{"formula": "N diffusion along the coincidence interface of Ir(111) with two sheets of graphene", "case": "matched at 13:16 surface cells, rotated by 13.9°, graphene strained by -0.5% and -0.5%", "xc": "rev-vdW-DF2", "remark": "the same calculation in r2SCAN missed its lab check; an idealized interface", "energy barrier for interstitial nitrogen migration parallel to [-101] [eV]": 0.90, "energy barrier for interstitial nitrogen migration parallel to [1-21] [eV]": 0.90}
{"formula": "N transport along the Σ9 (114) symmetric [1-10]-tilt grain boundary in face-centered cubic Rh", "xc": "r2SCAN meta-GGA", "remark": "this method missed its lab check", "energy barrier for interstitial nitrogen migration parallel to [1-10] [eV]": 1.08, "energy barrier for interstitial nitrogen migration parallel to [22-1] [eV]": 1.98}